When *CH3C(CH2)OH → *CH3C(CH)OH + *H on RuAl(100) (Al-terminated) is calculated with optB88-vdW//rev-vdW-DF2 (remark: the same calculation in rev-vdW-DF2 missed its lab check), the activation barrier from the adsorbed reactant is 1.62 eV and the energy of the transition state relative to the gas-phase reactant is 0.14 eV.
When Lu-doped tetragonal (P42/nmc) Hf0.5Zr0.5O2 with Lu on 12.5% of cation sites and compensating vacancies on 3.12% of O sites (fully relaxed, single Hf14Zr14Lu4O62 SQS) is calculated with DFT (PBEsol) (remark: not checked against measurements; the tetragonal cell is distorted, and is tetragonal only on average), the mean optical permittivity is 5.24.
When rutile TiO2 with 1 Sc for Ti and 1 interstitial H in 8 formula units (lowest arrangement found, stress-free, space group P1, the ideal rutile cell's axes a ≤ b) is calculated with r2SCAN+rVV10 (remark: not checked against measurements; undoped rutile TiO2 comes out much too soft; includes local shifts around the defects), the mean polar displacement of Ti along a is 0.053 Å, the mean polar displacement of Ti along b is 0.011 Å, the mean polar displacement of Ti along c is 0.001 Å and the ionic polarization from formal charges is 9.4 μC/cm².
We ran HSE06-D3(BJ)//r2SCAN+rVV10 on the etch step (*O)2Si(CH3)2 + HF(g) + H2O(g) → (*O)SiF(CH3)2 + *OH + H2O(g) (HF breaking the Si-O back bond, with H2O as the proton's relay) on SiO2 (amorphous, Si-CH3 coverage 4.1 nm⁻²) (at the Si atom initially bonded to two O (1.64, 1.65 Å) and two C (1.84, 1.85 Å), 1.65 Å bond cleaved, 1.45 nm² surface cell) (remark: not checked against measurements; one patch of a glass that a learned potential made; one site of one small amorphous model) and found that its reaction energy (from the separated reactants to the separated products, at the best site found) is -1.21 eV.
We ran r2SCAN on HSE06 geometries on an As-on-O substitution (As_{O}) in monoclinic gallia (charge 0, spin 1/2, on the O site with 3 Ga at a mean 1.91 Å, about Cs symmetry, nucleus: Ga with 5 O at 1.94 to 2.17 Å and 1 As at 2.34 Å, 2.34 Å from the atom with the most spin, mean of 2 alike) (remark: this charge is never the stable one; the isotropic part lacks core polarization; in a test radical the isotropic part was over 25% off the all-electron value) and found that its isotropic ⁶⁹Ga hyperfine coupling a is 79.6 MHz and its axial ⁶⁹Ga hyperfine coupling b (A∥ = a + 2b) is 7.15 MHz.
We ran harmonic transition-state theory on RPBE//rev-vdW-DF2 on the reaction Al(CH3CH(CH2)CH3)2(CH3O)* → Al(CH3CH(CH2)CH3)(CH3O)* + CH3CH(CH2)CH3* on Al-terminated Al3Ta(110) (remark: the path may not begin at the reactant's pose) and found that its log10 of the backward rate constant in s⁻¹ (300 °C, per site at unit coverages) is 8.4 and its log10 of the reaction probability per collision from the gas (300 °C) is -2.9.
We ran ωB97X-D3(BJ) on gaseous SbHCl2⁺ (doublet, rearranged, cation of: dichlorohydridoantimony) and found that its lowest Hirshfeld spin population on one Cl atom is 0.03 and its highest Hirshfeld spin population on one Cl atom is 0.10.
When gaseous TiClBr3 (name: tribromochlorotitanium) is calculated with CCSD(T)//ωB97X-D3(BJ) (remark: not checked against measurements; a large triples correction), the vertical electron affinity is 2.30 eV, the adiabatic electron affinity is 2.79 eV and the anion vertical detachment energy is 3.11 eV.
When sigma-5 (310)[001] symmetric tilt grain boundary in fcc Ir with Ti impurity (one solute per 0.94 nm² of boundary area) is calculated with DFT (r2SCAN) (remark: only its sign was checked against measurements), the Rice-Wang change in the work of separation per solute atom (negative if embrittling) (solute at its most stable site on either fracture surface) is -0.06 eV and the change in the work of separation per area (solute at its most stable site on either fracture surface) is -0.01 J/m².
We ran one-shot HSE06 on r2SCAN+rVV10 orbitals and geometries on a vacuum-separated HfO2 (100) slab containing 6 cation planes and constructed from the non-centrosymmetric orthorhombic structure (space group Pca2_1) (polar axis c, 1×2 cell, bare, doped with 1 Si for Hf per 51 Å² cell, dopants in the second cation layer) (remark: not checked against measurements; the doped film is only metastable; the k-mesh can miss a band edge) and found that its ionisation energy (face near the dopants) is 8.25 eV, its ionisation energy (far face) is 8.45 eV, its electron affinity (face near the dopants) is 2.70 eV, its electron affinity (far face) is 2.90 eV and its calculated band gap (counting any surface states) is 5.5 eV.
We ran rev-vdW-DF2 on Ti(N(CH3)2)Cp adsorbed on Si/Ti-terminated C54-TiSi2(131) (axes a < b < c) and found that its longest Ti-C bond length within the adsorbate is 2.40 Å and its longest C-C bond length within the adsorbate is 1.44 Å.
We ran HSE06-D3(BJ)//r2SCAN+rVV10 on the etch step (*N)3SiF + HCl(g) → (*N)2SiClF + *NH (HCl breaking the Si-N back bond) on a-Si3N4 surface at coverages of 4.3 nm⁻² for NH2 and 4.3 nm⁻² for NH (at the silicon atom that originally has one 1.61 Å Si-F bond and 1.74, 1.74 and 1.75 Å Si-N bonds, losing the 1.74 Å bond, 1.16 nm² per cell) (remark: its edge-sharing tetrahedra may be unusually reactive; one patch of a glass that a learned potential made; one site of one small amorphous model; the surface is metastable, as it has a lower form) and found that its calculated gap of the thin slab with its surface states (with the products adsorbed) is 4.69 eV.
When the band of the bend of SiH bonded to three Si (8 modes per cell) at the reacting site before the step Si-H* + SiCl4 → Si-SiCl3* + HCl on H/Si(100)-(2×1) at 1 ML coverage (one H on each dimerized Si) (cell area 1.2 nm²) is calculated with DFT (PBEsol) (remark: not checked against measurements; rough, from few k-points), the infrared intensity (per cell, summed over both in-plane directions) is 2300 km/mol.
When gamma''-NbNi3 (I4/mmm) (r2SCAN structure) is calculated with r2SCAN + SOC + Boltzmann transport with a constant mean free path (remark: not checked against measurements), the transverse orbital magnetoresistance Δρ/ρ (averaged over three axes, with field times mean free path at 100 T nm) is 0.19 %, the transverse orbital magnetoresistance Δρ/ρ (averaged over three axes, with field times mean free path at 1000 T nm) is 13 %, the longitudinal orbital magnetoresistance Δρ/ρ (averaged over three axes, with field times mean free path at 100 T nm) is 0.16 % and the longitudinal orbital magnetoresistance Δρ/ρ (averaged over three axes, with field times mean free path at 1000 T nm) is 11 %.
When the reaction SiMe3(OMe) → SiMe3* + OMe* (SiMe3(OMe) = methoxytrimethylsilane) on OH-terminated amorphous Al2O3 (7.2 OH nm⁻²) (1.11 nm² supercell) is calculated with r2SCAN+rVV10 (remark: this method missed its lab check on barriers; one patch of a glass that a learned potential made; the slab has a lower form), the activation barrier (from the adsorbed state) is 1.12 eV and the transition-state energy (relative to the separated reactants) is -0.06 eV.
We ran DFT (r2SCAN) on Li_{i} migration in hafnium(III) nitride (Fm-3m, no. 225) (remark: not checked against measurements) and found that its migration barrier (in all three dimensions) is 1.54 eV and its solution energy at the highest saddle (against bulk Li) is 6.20 eV.
When gaseous Ag(dmp) (dmp: 3-dimethylaminopropyl) is calculated with PBE0-D3(BJ), the Ag-C distance (centre to ligand) is 2.126 Å, the Ag-N distance (centre to ligand) is 2.732 Å, the intrinsic atomic orbital charge on the central Ag is 0.33 e and the Bader charge on the central Ag is 0.22 e.
When dissociative electron attachment to gas-phase ScHCl2 yielding H⁻ and ScCl2 is calculated with r2SCAN-D4//ωB97X-D3(BJ) (remark: not checked against measurements), the thermochemical threshold energy at 0 K is 2.30 eV.
We ran DFT (PBEsol) on tetragonal (P42/nmc) Hf0.5Zr0.5O2 with Ni on 6.25% of the cation sites and compensating vacancies on 3.12% of the O sites (stress-free, one quasi-random Hf15Zr15Ni2O62 cell) (remark: the same calculation in r2SCAN+rVV10 missed its lab check; the tetragonal cell is distorted, and is tetragonal only on average) and found that its mean static permittivity (at fixed strain) is 34.8, its lowest principal static permittivity (at fixed strain) is 20.9, its middle principal static permittivity (at fixed strain) is 37.2 and its highest principal static permittivity (at fixed strain) is 46.4.
We ran PBE0-D3(BJ)//ωB97X-D3(BJ) on gaseous MoBr2(CO)⁺ (quartet, cation of: dibromo(carbonyl)molybdenum) (remark: the doublet is spin-contaminated, so the true gap may differ much) and found that its electronic energy of the doublet relative to the quartet is 0.31 eV.
When HfWSi (Pnma, no. 62) (r2SCAN-optimized geometry with lattice parameters b < a < c) is calculated with LAK + Boltzmann transport with a constant mean free path (remark: the same calculation in r2SCAN missed its lab check), the apparent carrier density from the size of the mean Hall coefficient at 295 K is 5.37 ×10²² cm⁻³ and the Hall mobility at 295 K per nm of mean free path is 0.544 cm²/(V s).
We ran rev-vdW-DF2 on NO adsorbed on Mo(110) and found that its shortest bond from adsorbate N to surface Mo is 1.98 Å, its shortest bond from adsorbate O to surface Mo is 2.05 Å and its N-O bond length within the adsorbate is 1.48 Å.
We ran ωB97M-V without VV10//ωB97X-D3(BJ) on gaseous AlCl3(PH3) (name: trichloro(phosphine)aluminium) (remark: not checked against measurements) and found that its mean static electronic polarizability is 13.8 Å³.
We ran transition-state theory with Eckart tunneling on r2SCAN-D4//ωB97X-D3(BJ) (ωB97X-V for some structures) on the gas-phase ligand-exchange reaction MoF6 + AlI3 → MoF5I + AlFI2 (remark: not checked against measurements; overstated, as the saddle lies below the reactants) and found that its log10 of the rate constant in cm³ molecule⁻¹ s⁻¹ (100 °C, high-pressure limit) is -13.9, its log10 of the rate constant in cm³ molecule⁻¹ s⁻¹ (200 °C, high-pressure limit) is -14.0, its log10 of the rate constant in cm³ molecule⁻¹ s⁻¹ (300 °C, high-pressure limit) is -14.1 and its log10 of the rate constant in cm³ molecule⁻¹ s⁻¹ (400 °C, high-pressure limit) is -14.1.
When the band of the antisymmetric C-H stretch of CH3 bonded to Si (6 modes per cell) at the reacting site after the step O-H* + SiMe3(NMe2) → O-SiMe3* + HNMe2 on hydroxyl-covered wurtzite-type ZnO(0001) with 5.6 bridged OH groups per nm² (cell area 1.1 nm²) is calculated with DFT (PBEsol) (remark: such values missed their lab check in r2SCAN+rVV10; the slab has an unscreened polarization field; the product may have lower forms), the harmonic wavenumber (intensity-weighted mean) is 3022 cm-1.
We ran scalar-relativistic r2SCAN on an isolated pair of neutral Ne and Fe atoms (lowest electronic state found, spin-unrestricted) and found that its expectation value of S² (1 Å apart) is 2.01, its expectation value of S² (1.1 Å apart) is 2.01, its expectation value of S² (1.2 Å apart) is 2.03, its expectation value of S² (1.3 Å apart) is 6.03, its expectation value of S² (1.4 Å apart) is 6.03 and its expectation value of S² (1.5 Å apart) is 6.03.
When a free-standing 1.36 nm thick (110) film of WSi2 (I4/mmm) (6 atomic layers, 300 K, current along [1-10]) is calculated with DFT (r2SCAN) (remark: not checked against measurements), the ballistic conductance per width is 6.83 G₀/nm, the ballistic conductance per cross-sectional area is 0.388 ×10¹⁵ S/m², the ratio to the bulk's ballistic conductance per area is 2.96 and the ratio to the bulk's conductivity (at the same constant relaxation time) is 1.34.
We ran harmonic transition-state theory on optB88-vdW//rev-vdW-DF2 on the CH3N(C)CH2CNCH2 + O → CH3N(C)CH2CNCH + OH reaction with all species adsorbed on Ni(111) (remark: the same calculation in rev-vdW-DF2 missed its lab check on barriers) and found that its log10 of the forward rate constant in s⁻¹ (200 °C, per site at unit coverages) is -1.0, its log10 of the forward rate constant in s⁻¹ (300 °C, per site at unit coverages) is 1.5, its log10 of the forward rate constant in s⁻¹ (400 °C, per site at unit coverages) is 3.3 and its log10 of the backward rate constant in s⁻¹ (300 °C, per site at unit coverages) is 2.1.
We ran BEEF-vdW on rescaled rev-vdW-DF2 geometries on the Ga_Ru defect 3.0 Å below the Ru(10-10) surface (remark: the same calculation in rev-vdW-DF2 missed its lab check on pure metals) and found that its substitution energy (Ga taken from gaseous GaH3 minus 3/2 H2, Ru returned to solid Ru) is -1.31 eV and its segregation energy (from the like site 4.6 Å deep, negative if this site is favored) is 0.10 eV.
We ran B3LYP-D4/C-PCM on the first transition structure for scission of the Ge-O bond of GeCl(OH)2-OGeH3, a molecular model of GeO2, by the F⁻ ion in water (3 further explicit waters, etchant at 1 mol/L, associative path; at this point: Ge-F forms) and found that its Ge-O distance (bond to the leaving group) is 1.765 Å, its magnitude of the imaginary frequency is 118 cm-1, its Ge-F distance (forming bond) is 2.534 Å and its angle between the forming bond and the bond to the leaving group is 83 degrees.
We ran HSE06-D3//r2SCAN+rVV10 on SiMe3(NMe2) adsorbed on Ge(100)-(2×1), with one OH and one H on each dimer, and every OH on the same side of the row (not dissociated, surface concentration 0.78E14 cm-2) (remark: not checked against measurements) and found that its adsorption energy (negative if bound) is -0.87 eV.
We ran hybrid DFT (HSE06) on a H-on-P substitution (H_{P}) in In4AsP3 (P-43m, no. 215) (atomically ordered alloy) and found that its distance from the H atom to its nearest neighbour, In (charge +2) is 2.03 Å and its displacement of the H atom from the lattice site (charge +2) is 1.01 Å.